RPBE on r²SCAN+rVV10 geometries gives a lone Ca atom on a free-standing graphene sheet with a 555777-type double vacancy (remark: the same calculation in r2SCAN+rVV10 missed its lab check) an E_bind at the most favourable binding site, free-atom reference, positive when bound of 2.29 eV, a transition-state energy relative to the isolated atom, for passage through the sheet of 5.87 eV, an energy change from an adatom on the pristine sheet to the most stable site of -1.94 eV and an energy at the top of the pass-through path measured from the adatom state on the pristine monolayer of 6.23 eV. ωB97X-D3(BJ) predicts that the insertion AlF3(g) + SiH2(g) → Al(SiH2F)F2(g) has an entropy change at 298 K and 1 bar from the separated reactants to the singlet activated complex of step 2 of 2 of -149.8 J/(mol K) and a ZPE contribution to ΔH‡ referenced to infinitely separated reactants (singlet channel, step 2 of 2) of 13.8 kJ mol⁻¹. transition-state theory on r²SCAN+rVV10 (no better than guessing on published processes) predicts that the initial uptake of bis(cyclopentadienyl)ruthenium after the inhibitor trimethoxy(propyl)silane (100 Pa; a layer with a one-molecule gap in each cell wherever it stays) on clean ruthenium (0001) versus OH-terminated amorphous SiO2 (4.1 OH/nm²) (P_prec = 10 Pa) (remark: this method missed its lab check on sticking probabilities; first steps on ideal surfaces, not a film's selectivity; one patch of a glass that a learned potential made; the slab has a lower form; this approach missed its lab check on selectivity; uptake on Ru(0001) is rough) has a log10 of the Ru(0001)/SiO2 uptake rate ratio at 150 °C of 18.1, a log10 of the Ru(0001)/SiO2 uptake rate ratio at 250 °C of 14.1 and a log10 of the Ru(0001)/SiO2 uptake rate ratio at 350 °C of 11.1. optB88-vdW//rev-vdW-DF2 predicts that MoO2Br2 adsorbed on Mo(110) precovered with 14.3 Zn per nm² (1.12 nm² cell) (remark: the same calculation in rev-vdW-DF2 missed its lab check on clean surfaces) has an adsorption energy E_ads (negative = bound) of -1.45 eV. DFT-PBEsol predicts that germanium atoms randomly occupying silicon lattice sites in nickel disilicide (space group No. 225) (concentration 18% on the silicon sublattice, 12.1 per 100 sites overall) has an atomic RMSD from ideal lattice sites of 0.05 Å and a largest principal strain against the perfect crystal at equal volume (in any cell, uncertain by up to 2 points) of 0.4 %. ωB97M-V//r²SCAN+rVV10 gives the reaction [CO2]H* + RuO4 → [CO2]ORuO2(OH)* at a full inhibitor layer of HCOOH (bound by HCOOH + OH* → CHO2* + H2O; 1.4 per nm²) on model SiOCH: methylated a-SiO2, 2.8 Si-CH3 nm⁻², 1.4 OH nm⁻² (lateral cell area: 1.45 nm²) (remark: not checked against measurements; one patch of a glass that a learned potential made; the slab may have a lower form) a transition-state energy relative to the separated reactants of 0.65 eV, an activation barrier from the adsorbed state of 1.19 eV and an energy change of reaction from isolated reactants to adsorbed products of -3.19 eV. ωB97X-D3(BJ) predicts that gaseous AlH(SH)⁺ (singlet, cation of: hydrido(sulfanyl)aluminium) has a zero-point energy of 0.423 eV. DFT-PBEsol predicts that a single Mo adatom on 1 ML pseudomorphic Ru/Ta(110) (remark: the same calculation in r2SCAN+rVV10 missed its lab check on metal adatoms; the adatom is metastable, as it's lower once it enters or rearranges the surface; the clean slab's structure differs between functionals; the added element's arrangement is assumed) has an adsorption energy relative to the free atom (negative = bound) of -6.520 eV. r²SCAN with HSE06 band edges predicts that a ruthenium dopant on a gallium site in CuAu-ordered Ga0.5Al0.5As (alloy with ordered site occupancies) (remark: less sure for a partly filled d or f shell; a charge may not be stable) has a (1-/2-) level relative to the valence band maximum of 1.73 eV and a (1-/2-) level's depth below the conduction band minimum of 0.11 eV. PBE0-D3(BJ)/SMD//B3LYP-D4 with no outer waters predicts that the stepwise complex formation reaction [TiF2(H2O)4]²⁺ + F⁻ ⇌ [TiF3(H2O)3]⁺ + H2O in aqueous medium (remark: the same calculation in ωB97M-V/SMD missed its lab check; the method's mean absolute error on like measurements is 8.8 log units) has a log stability constant (log₁₀ K) at 25 °C of 31.6. HISS gives interstitial H in the Si4O5N2/Si(001) interface region (d = 0.4 Å into Si from interface 2, 1-fold Si coordination for q = +1, 1-fold for q = -1) (remark: one site in one model; the same calculation in HSE06 missed its lab check) a disproportionation energy U_eff for 2 D^q → D^(q+1) + D^(q−1), q = 0 of 0.23 eV. DFT-r2SCAN predicts that an O vacancy with added H near the interface of amorphous SiO2 on amorphous InGaZnO4 (1.3 Å into the amorphous InGaZnO4 from interface 1) (remark: one site in one model; one charge is only metastable; the glass itself may hold the carrier; the passivant doesn't stay bonded at the defect; includes a wider rearrangement of the stack; the same calculation in HSE06 missed its lab check) has a +3/+1 trap level above the valence band edge of amorphous InGaZnO4 of 1.76 eV. r²SCAN+rVV10 predicts that tricarbonyl(trimethylenemethane)ruthenium adsorbed on a full inhibitor layer of (dimethylamino)trimethylsilane (bound by SiMe3(NMe2) + H* → SiC3H9* + C2H7N; 3.0 per nm²), less one molecule per cell, on hydroxylated m-ZrO2(-111) slab carrying 4.5 bridging OH per nm² (lateral cell area: 1.33 nm²) has a d_min(O_molecule–Zr_surface) of 2.68 Å, a height of the precursor Ru atom above the topmost heavy atom of the undisturbed layer of 0.7 Å and a q_Bader of the adsorbed molecule of -0.02 e. DFT-r2SCAN predicts that polar orthorhombic (Pca21) HfO2 ((101)-oriented film under -2% epitaxial (biaxial) strain, coherent switching by the shift-across (SA) path through Pbcm) (remark: not checked against measurements) has an activation barrier for ferroelectric switching of 160.2 meV per formula unit and a ½ΔP on switching, c-axis component of 68.1 μC cm⁻². DFT-PBEsol gives zb-GaN:Mg,Hf with Mg on 12.5% and Hf on 12.5% of cation sites (zero pressure, one Ga36Mg6Hf6N48 SQS) (remark: the same calculation in HSE06 missed its lab check) a calculated bandgap (counting any defect levels) of 1.65 eV. DFT-PBEsol predicts that vacancy-assisted diffusion of substitutional aluminum on gold sites in gold (path: the lowest for long-range travel) has a migration barrier E_m of 0.46 eV. DFT-r2SCAN gives GaAs (F-43m) with Si on 3.12% of the As sites (6.9×10²⁰ cm⁻³) (periodic array of neutral dopants, at the undoped r2SCAN lattice, no spin-orbit coupling) (remark: not checked against measurements) a free holes per dopant of 1. DLPNO-CCSD(T)/CBS//B3LYP-D4 plus ωB97M-V/SMD solvation predicts that the aqueous cleavage of the Si-C bond of SiF3-CH(SiH3)2 (a cluster model of SiC or SiCO) by HF (3 further explicit waters, etchant at 1 mol/L, associative path) (remark: this method missed its lab check; the change with temperature is unreliable) has a log10 of the pseudo-first-order Eyring rate constant per bond in s⁻¹ at 80 °C and 1 mol/L etchant of -12.6. r²SCAN+rVV10 gives free-standing pristine monolayer h-BN, at 6% biaxial tension a HOMO level (vacuum level = 0) of -6.24 eV and a lowest unoccupied level relative to vacuum of -1.36 eV. DFT-r2SCAN gives a zirconium dopant on an yttrium site in cubic yttria (space group No. 206) (q = +1, 6-fold coordinated Y site, host Y–O bond lengths 2.25–2.33 Å) (remark: such values missed their lab check) an O 1s ΔBE (initial state, defective minus perfect crystal, 4-atom average at 2.1 Å from the defect center) of 0.66 eV, an O 1s ΔBE (initial state, defective minus perfect crystal, 2-atom average at 2.2 Å from the defect center) of 0.54 eV and an O 1s ΔBE (initial state, defective minus perfect crystal, 2-atom average at 4.0 Å from the defect center) of 0.25 eV. DFT-r2SCAN predicts that a chromium dopant on a silicon site in β-silicon carbide has a Bader charge of the Cr atom in charge state +2 of 1.51 e, a Bader charge of the Cr atom in charge state +1 of 1.48 e and a Bader charge of the Cr atom in charge state 0 of 1.43 e. DFT-HSE06 predicts that interstitial Mg in wurtzite BeO (space group P63mc) (remark: the carriers may be the host's own; a lower state may be missing; a further charge may be stable; this method missed its lab check) has a highest stable defect charge state of 2 e. DFT-r2SCAN predicts that an O vacancy with added 2 F near the interface of amorphous Al2O3 on bixbyite In2O3(001) (2.4 Å into the bixbyite In2O3 from interface 1) (remark: one site in one model; not checked against measurements) has a binding energy (positive if bound) relative to 2 separate atoms of interstitial F 7.2 Å into the bixbyite In2O3 (Fermi level at the VBM of bixbyite In2O3) of 1.64 eV, a binding energy (positive if bound) relative to 2 separate atoms of interstitial F 7.2 Å into the bixbyite In2O3 (Fermi level at mid-gap of bixbyite In2O3) of 3.88 eV and a binding energy (positive if bound) relative to 2 separate atoms of interstitial F 7.2 Å into the bixbyite In2O3 (Fermi level at the CBM of bixbyite In2O3) of 3.88 eV. transition-state theory on PBEsol with r²SCAN+rVV10's prefactor gives a single Au atom adsorbed on Ag(111) (remark: the same calculation in r2SCAN+rVV10 missed its lab check on barriers) a surface-diffusion hop rate per path, lowest-barrier direction, 25 °C of 3.7e+10 s⁻¹. ωB97M-V//ωB97X-D3(BJ) (ωB97X-V for some structures) gives the entrance-channel complex of the gas-phase RuF5 + H → RuF4 + HF abstraction (quintet) (remark: not checked against measurements) a ΔH_298 with respect to the isolated reactants of -27.0 kJ mol⁻¹. LAK on r²SCAN geometries gives an In atom (neighbours O at 2.14, 2.15, 2.27 and 2.30 Å; nearest metal Zn at 3.29 Å; 2.18 Å from the defect) with the most spin in its sphere at an O vacancy (charge +1; the missing O was bonded to 1 In and 3 Zn; nearest metals In at 2.2 Å, Zn at 2.2 Å, Zn at 2.3 Å, Zn at 2.5 Å and Zn at 3.7 Å) in a-In–Ga–Zn–O with cation ratio In:Ga:Zn = 2:1:2 (remark: a learned potential made the glass; it may ionize in a larger cell; this form is never the stable one in HSE06) a s-like net spin within the atom's PAW radius of 0.163 electrons, a n_p↑ − n_p↓ within the atomic PAW sphere of 0.074 electrons and a d contribution to the atomic spin moment inside the PAW sphere of -0.003 electrons. PBE0-D3(BJ)//ωB97X-D3(BJ) gives the gas-phase dissociative ionization e⁻ + CoCp(CO)(N2) → Co(CO)(N2) + Cp⁺ + 2 e⁻ (remark: not checked against measurements; a ground state's spin is unsure) a thermochemical threshold E_th(0 K) of 11.18 eV. RPBE predicts that a Σ19 symmetric tilt boundary with boundary plane (331) and tilt axis [1-10] in CsCl-type RhAl (remark: not checked against measurements) has an excess energy of the grain boundary per unit area of 1.444 J/m². r²SCAN on HSE06 geometries predicts that the vacancy–hydrogen complex (v(In)–H(i)) in IGZO (space group No. 10) (Ga and Zn ordered in rows, charge -1, spin 1/2, on the In site with 6 O at a mean 2.19 Å, about Cs symmetry, nucleus: Zn with 5 O at 1.97 to 2.20 Å, 2.02 Å from the atom with the most spin) has a ⁶⁷Zn quadrupolar coupling constant C_Q of -11.2 MHz and a spin density integrated over the atom's Voronoi cell of 0.025 electrons. r²SCAN with a full core hole gives an O atom (neighbours In at 2.09 Å (which has 5 O), In at 2.18 Å (5 O), In at 2.27 Å (5 O), In at 2.41 Å (5 O); 2.61 Å from the defect) at an O vacancy (charge 0; the missing O was bonded to 2 In and 1 Ga; nearest metals In at 1.6 Å, In at 1.8 Å, Ga at 2.8 Å, In at 3.2 Å and In at 3.9 Å) in a-In–Ga–Zn–O with cation ratio In:Ga:Zn = 4:1:1 (1 eV broadening, energies calibrated against the measured ZnO peak) (remark: such values missed their lab check; a learned potential made the glass; includes a lasting rearrangement of the glass) a leading-edge position of the O K-edge XAS at σ_abs = 0.25 Mb of 531.42 eV, a center of gravity of the O K-edge absorption from 528 to 548 eV of 538.14 eV, an energy position of peak 1 of 4 in the O K-edge X-ray absorption near-edge structure of 533.4 eV, an O K-edge photoabsorption peak location (no. 2 of 4) of 535.3 eV, a position of the 3rd of 4 oxygen K-edge X-ray absorption peaks of 541.0 eV and an O K-edge NEXAFS peak position (4th of 4) of 545.4 eV. r²SCAN + T-matrix and Boltzmann transport predicts that Ta on Al's site in wurtzite AlN (space group P63mc) (neutral, 2 unpaired electrons, 1e20 defects/cm³, 300 K, relaxation-time approximation) (remark: this method missed its lab check; leaves out scattering by the defect's spin or reorientation) has a 50% accumulation frequency of the lattice thermal conductivity of 7.1 THz and a phonon MFP at 50% thermal conductivity accumulation of 42 nm. rev-vdW-DF2 gives the reaction Mo(PF3)6* → Mo(PF3)5* + PF3* on Si-terminated hexagonal MoSi2(10-11) a Mo-P bond length in the transition state (breaking bond) of 3.77 Å, an imaginary frequency of the transition state (magnitude, rigid slab) of 37 cm⁻¹, a Bader charge on the adsorbate in the transition state (net) of -0.20 e and a ZPE(TS) − ZPE(reactant state) of -0.05 eV.